DFT results

Within PBEsol, VMo$_{6}$ (R$\bar{3}$m, no. 166) is found to have a bulk modulus K of 271 GPa. The (10$\bar{1}$0) facet of ZrRh$_{3}$Ge$_{2}$ (P6$_{3}$/mmc, no. 194) (11.0 Å slab) was studied in PBEsol, where its calculated band gap equals 0.00 eV.